When the Zr_Ga defect in IGZO (ZnInGaO4) (space group R3m, No. 160) (ordered model, charge +1) is calculated with r2SCAN, the Zr off-site displacement Δr is 0.02 Å.